First-principles data

Within ωB97X-D3(BJ), gaseous Ir(CO)(NO)⁺ (doublet, cation of: carbonyl(nitrosyl)iridium) is found to have a zero-point energy of 0.431 eV, a lowest harmonic wavenumber of 47 cm-1 and a highest harmonic wavenumber of 2283 cm-1.

Within ωB97X-D3(BJ), gaseous TiCl3(OCH2CF3) (name: trichloro(2,2,2-trifluoroethoxo)titanium) is found to have a zero-point energy of 1.430 eV.

Within ωB97X-D3(BJ), gaseous MoCl5(SMe)⁺ (doublet, rearranged, cation of: pentachloro(methanethiolato)molybdenum) is found to have a zero-point energy of 1.301 eV.

Within ωB97X-D3(BJ), gaseous MoO2(Me-amd)⁺ (singlet, cation of: (N,N'-dimethylacetamidinato)dioxomolybdenum) is found to have a zero-point energy of 3.803 eV.

Within ωB97X-D3(BJ), gaseous V(NH2) (name: amidovanadium) is found to have a zero-point energy of 0.644 eV.

gaseous ZrCpMe⁺ (doublet, cation of: (cyclopentadienyl)(methyl)zirconium) was studied in ωB97X-D3(BJ), where its zero-point energy equals 3.238 eV.

Within ωB97X-D3(BJ), gaseous InCl3(PH3)⁻ (doublet, in loosely held pieces, anion of: trichloro(phosphine)indium) is found to have a zero-point energy of 0.771 eV, a lowest harmonic wavenumber of 18 cm-1 and a highest harmonic wavenumber of 2487 cm-1.

Within ωB97X-D3(BJ), gaseous In(PH3)⁺ (singlet, cation of: (phosphine)indium) is found to have a zero-point energy of 0.707 eV, a lowest harmonic wavenumber of 158 cm-1 and a highest harmonic wavenumber of 2526 cm-1.

gaseous Mo(NtBu)2(NH2)⁻ (singlet, anion of: amidobis(tert-butylimido)molybdenum) was studied in ωB97X-D3(BJ), where its zero-point energy equals 7.543 eV.

gaseous CuCl(C2Me2)⁻ (doublet, anion of: (2-butyne)chlorocopper) was studied in ωB97X-D3(BJ), where its zero-point energy equals 2.324 eV.

gaseous CoF(CO)2⁺ (quartet, cation of: dicarbonylfluorocobalt) was studied in ωB97X-D3(BJ), where its zero-point energy equals 0.459 eV, its lowest harmonic wavenumber equals 54 cm-1 and its highest harmonic wavenumber equals 2363 cm-1.

Within ωB97X-D3(BJ), gaseous HfCl3(OPh)⁻ (doublet, anion of: trichloro(phenoxo)hafnium) is found to have a zero-point energy of 2.658 eV.